bulk ZnO (P63mc) in which strontium occupies 2.78% of the zinc positions (impurity density 1.2×10²¹ cm⁻³), periodic array of neutral dopants, at the undoped r2SCAN lattice, no spin-orbit coupling; r²SCAN (remark: not checked against measurements); energy shift of the top of the valence band on doping, with the cores of the host atoms lined up: 0.015 eV; unfolded weight at the valence band edge E_v: 93 %; VBM weight on Sr: 0.2 %; CBM shift upon doping, with host-core alignment: 0.090 eV; unfolded weight at the conduction band edge E_c: 94 %; proportion of the CBM wavefunction residing on Sr: 0.7 %
wurtzite AlN with Mg on 16.7% of the cation sites and Hf on 16.7% of the cation sites, (0001) film at -1% biaxial strain, one quasi-random Al32Mg8Hf8N48 cell; r2SCAN+rVV10; cell volume per cation: 22.59 Å^3; c/a: 1.587; mean wurtzite internal parameter u: 0.3853; in-plane film stress, averaged over the two in-plane directions (tensile > 0): -3.4 GPa
4-layer WSe2 with AbA BaB AbA BaB stacking, sites lettered from the bottom, anions in capitals; optB86b-vdW (remark: not checked against measurements); valence band maximum with respect to the top-surface vacuum level: -5.072 eV; CBM vs. vacuum (top surface): -3.980 eV
fcc Cu(111) / 7 atomic planes of Ta-terminated rock-salt TaN(111) / 3 atomic planes of bcc Ta(110) / fcc Cu(111) junction, listed from the bottom up, matched at 19:13:14:19 surface cells, strained by up to 3.9%, each crystal's close-packed rows turned from the last one's by 10° then 16° then 7°, the two leads aligned; r²SCAN (remark: an idealized interface); areal Bader charge density of the bottom Cu: -4.9 e/nm²; Bader charge per area on the TaN (positive = electron deficit): 4.5 e/nm²; net charge per unit area of the Ta from Bader analysis: 4.3 e/nm²; net Bader charge per unit area of the upper Cu: -3.8 e/nm²
OH-terminated amorphous Al2O3 (7.2 OH nm⁻²), reaction O-H* + MoO2Cl2 → O-MoO2Cl* + HCl at a full inhibitor layer of CF3COOH (bound by CF3COOH + OH* → C2O2F3* + H2O; 3.6 per nm²), 1.11 nm² cell; ωB97M-V//r2SCAN+rVV10 (remark: not checked against measurements; one patch of a glass that a learned potential made; other bonds change too; the slab has a lower form); reaction energy from the separated reactants to the adsorbed products: -0.03 eV; ΔE_rxn (separated reactants → separated products): 0.09 eV
dissociative electron attachment to gas-phase AuF producing Au⁻ and F; PBE0-D3(BJ)//ωB97X-D3(BJ) (remark: not checked against measurements); reaction threshold energy from thermochemistry at 0 K: 0.84 eV
bare Ru(0001), reaction C2H5S* → C2H5* + S* at a full inhibitor layer of ethanethiol (bound by EtSH → C2H5S* + ½ H2; 6.3 per nm²), 1.57 nm² cell; RPBE//r2SCAN+rVV10 (remark: r2SCAN+rVV10 missed its lab check on layers' densities and losses; its electronic state is in doubt); barrier height: 0.95 eV
a-InGaZnO (In:Ga:Zn = 2:1:1), O atom (bonded to 1 In, 1 Ga and 2 Zn; to 1 In, 1 Ga and 1 Zn without the defect; 3.30 Å from the defect) at interstitial H (charge +1; as a hydroxyl; nearest metals Zn at 2.5 Å, Ga at 2.5 Å, In at 2.6 Å, Ga at 2.7 Å and In at 2.8 Å); r²SCAN (remark: such values missed their lab check; a learned potential made the glass); nuclear quadrupole coupling constant C_Q of ¹⁷O: 4.09 MHz; η_Q: 0.41
reaction Rh(acac)(cod)* + O* → Rh(CH3C(O)CHC(CH2)O)(cod)* + OH* on Rh(211), acac: acetylacetonate, cod: 1,5-cyclooctadiene; optB88-vdW//rev-vdW-DF2 (remark: this method puts whole depositions too far uphill); reaction energy with each species adsorbed separately: -1.03 eV
CaHfO3 with the perovskite structure, (001) film at +1% biaxial strain, space group P21/m, pseudocubic axes a ≤ b; GGA-PBEsol (remark: not checked against measurements); a-axis lattice constant: 4.014 angstrom; b-axis lattice constant: 4.014 angstrom; cell parameter along the c axis: 3.954 angstrom; formula unit volume V_fu: 63.68 Å^3; average bond angle at the anions bridging octahedra: 146.2 °; largest cell-angle deviation Δθ_max from 90°: 1.9 °
abstraction reaction TiBr4 + CH3 → TiBr3 + CH3Br in the gas phase; ωB97M-V//ωB97X-D3(BJ) (remark: this method missed its lab check on activation energies); enthalpy barrier at 298 K with respect to the free reactants on the doublet potential energy surface: 30.9 kJ/mol
loss of one H atom from adsorbed CH3N(C)CH2CH2N(CH3)CH3 to the Al/Ni-terminated NiAl(110) surface, leaving CH3N(C)CH2CH2N(CH2)CH3* and H*; rev-vdW-DF2; carbon-hydrogen distance in the activated complex (bond being broken): 1.52 angstrom; rigid-slab imaginary frequency at the first-order saddle point, given as a positive number: 1035 1/cm; net Bader charge on the adsorbate in the activated complex: -1.34 e; zero-point energy correction to the forward activation energy: -0.17 eV
TaN (P-6m2), free-standing 0.87 nm diameter [0001] nanowire, 16 atoms per repeat, as Ta8N8; PBEsol on rescaled r2SCAN geometries (remark: not checked against measurements); energy per atom relative to the bulk crystal at 0 K: 0.903 eV atom⁻¹; (E − E_bulk)/A at 0 K (A the nominal surface area): 2.96 J m⁻²
gas-phase protolysis Ru(EtCp)(dmpd) + HCl → Ru(EtCp)Cl + Hdmpd, Hdmpd: 2,4-dimethyl-1,3-pentadiene, dmpd: 2,4-dimethylpentadienyl; PW6B95-D3(BJ)//ωB97X-D3(BJ) (remark: the same calculation in ωB97M-V missed its lab check on activation energies); 298 K enthalpy of the transition structure for elementary step 2 of 2 on the singlet PES relative to infinitely separated reactants: 40.7 kJ/mol
one Ti atom on a free-standing pristine ZrS2 monolayer with the octahedral 1T structure; RPBE on r2SCAN+rVV10 geometries (remark: not checked against measurements; assumes that the spin changes freely); penetration barrier through the sheet from the landing site: 2.48 eV
gas-phase dissociation BF3(PMe3)⁺ (in loosely held pieces) → BF3⁺ + PMe3; ωB97M-V//ωB97X-D3(BJ) (remark: not checked against measurements); 0 K dissociation energy: 7.56 eV
TaN(001)/a-HfO2/TaN(001) stack, model's 36 O atoms bonded to four Hf in the amorphous HfO2 in a stack; PBEsol on r2SCAN geometries (remark: atoms' shifts narrowly missed their lab check; one small model of the interface; the shift's zero is unsure by a few tenths of an eV); avg. initial-state O 1s BE shift vs. the mean BE in a-HfO2, 3–5.5 Å from the metal: 0.18 eV; lowest O 1s binding energy shift without final-state screening, with zero at the mean line in amorphous HfO2 at a distance of 3 to 5.5 Å from the metal: -0.25 eV; max. initial-state O 1s BE shift vs. the mean BE in a-HfO2, 3–5.5 Å from the metal: 0.62 eV
C (carbon) (Fd-3m), Au interstitial defect; r2SCAN with HSE06 band edges (remark: a lower state may be missing; not converged with the cell's size; the guest may have taken a host atom's site); ZPL (h⁺ capture at q = -1): 3.35 eV; lattice relaxation energy for hole capture by the -1 charge state: 0.16 eV; mean phonon energy E_ph for capture of a hole by the -1 charge state: 103 meV; lower limit on the Huang–Rhys factor for hole capture by a center of charge -1: 1.6; classical barrier for nonradiative hole capture in charge state -1: 15.53 eV; emission FWHM at room temperature for hole capture in charge state -1: 0.31 eV
the gas-phase ion-pair formation e⁻ + SnMe(CF3) → Sn(CF3)⁺ + CH3⁻ + e⁻; PBE0-D3(BJ)//ωB97X-D3(BJ) (remark: not checked against measurements); reaction threshold energy from thermochemistry at 0 K: 10.14 eV
acetic acid adsorbed on bare rutile TiO2(110), coverage 0.87 per nm², intact; r2SCAN+rVV10 (remark: at best metastable, as a reacted form is lower in r2SCAN+rVV10); net atoms-in-molecules (Bader) charge on the adsorbate: 0.05 e; ΔE_vac on adsorption: -0.85 eV
SiC (carborundum) (P63mc), substitutional B on the C site at the C-core 90° Shockley partial in the basal plane, 4H polytype, Burgers vector 1/3⟨1-100⟩, line along ⟨11-20⟩, glide plane (0001), core structure: glide set, with the double-period reconstruction, one defect per 12.3 Å of line; r²SCAN; d_NN(B) at the dislocation core, q = -1: 1.72 angstrom; q_Löwdin(B) at the dislocation core, defect charge q = -1: -0.72 e; distance of the lowest-energy site from the dislocation core centre, charge state -1: 0.7 angstrom; excess Voronoi cell volume in the defect-free core at its preferred segregation site (charge state -1): -5.6 %
a-InGaZnO4 at a low density of 4.75 g/cm³, In atom (with a share of the trapped electrons; neighbours O at 2.03, 2.12 and 2.18 Å; nearest metal Ga at 2.83 Å; 3.03 Å from the defect) at interstitial H (charge -1; as a hydroxyl; nearest metals Ga at 2.6 Å, In at 2.9 Å, In at 3.0 Å, Ga at 3.8 Å and Zn at 3.8 Å); r²SCAN (remark: such values missed their lab check, which had only other elements; a learned potential made the glass; metals trap two of the electrons, and in HSE06 such forms are almost never as stable as charge +1); ¹¹⁵In NQCC (C_Q): -237 MHz; η_Q: 0.84
polar orthorhombic (Pca21) Hf0.5Zr0.5O2 with La on 6.25% of the cation sites and compensating vacancies on 1.56% of the O sites, stress-free, one quasi-random Hf15Zr15La2O63 cell; GGA-PBEsol (remark: not checked against measurements); mean electronic dielectric constant: 5.29
gaseous Mg(NHMe)2, name: bis(methylamido)magnesium; B2GP-PLYP-D3(BJ)//ωB97X-D3(BJ) (remark: not checked against measurements); IP_vert: 7.95 eV; first adiabatic ionization energy: 7.67 eV; AEA: 0.27 eV; anion VDE: 0.80 eV